DFT results

a-InGaZnO₄ (low density, 5.53 g/cc), O atom (neighbours Zn at 1.88 Å (which has 2 O), Zn at 1.89 Å (4 O), In at 2.14 Å (5 O); 3.3 Å from the defect) at an O vacancy (charge 0; the missing O was bonded to 2 In, 1 Ga and 1 Zn; nearest metals Zn at 1.5 Å, Ga at 1.6 Å, In at 2.3 Å, In at 2.6 Å and Zn at 3.8 Å) | r²SCAN (remark: such values missed their lab check; a learned potential made the glass) | ¹⁷O quadrupole coupling constant (C_Q): 5.03 MHz | asymmetry η_Q of the quadrupole coupling tensor: 0.28